HfZrO4 [Pc], N on O's site next to Ta on Hf's site, polar orthorhombic phase, Hf and Zr in alternate (001) planes, charge -1, spin 1/2, on the O site with 2 Hf and 2 Zr at a mean 2.19 Å, about C1 symmetry, nucleus: Zr with 7 O at 2.04 to 2.25 Å, 3.46 Å from the atom with the most spin | r2SCAN on HSE06 geometries (remark: hardly checked against measurements for such a metal; the isotropic part lacks core polarization; in a test radical the isotropic part was over 25% off the all-electron value) | ⁹¹Zr anisotropic hyperfine coupling constant b (A∥ = a + 2b): 0.71 MHz
baddeleyite (zirconium(IV) oxide), Mg–vacancy defect pair (Mg(Zr)–V(O)), charge +1, spin 1/2, on the O site with 3 Zr at a mean 2.09 Å, about C1 symmetry, nucleus: Zr with 7 O at 2.09 to 2.34 Å, 3.9 Å from the atom with the most spin | hybrid DFT (HSE06) (remark: this charge is never the stable one; the isotropic part lacks core polarization) | ⁹¹Zr anisotropic hyperfine coupling constant b (A∥ = a + 2b): 0.08 MHz